{"formula": "hcp Ag", "sg": "P63/mmc", "xc": "SCC-DFTB (tight binding)", "lowest optical phonon at the zone centre (negative if imaginary) [cm⁻¹]": 39.51}